Simulation summary

## EuLaNO (No. 123)
r²SCAN results
largest local moment: 6.60 μB
volume magnetization μ0M: 1.16 T
magnitude of the spin polarization at the Fermi level: 82 %
energy change from FM to the most stable non-FM ordering: 6 meV per magnetic atom

## NiO2Rb (No. 33)
r²SCAN+U results
largest local moment: 1.79 μB
volume magnetization μ0M: 0.00 T
energy change from FM to the most stable non-FM ordering: -223 meV per magnetic atom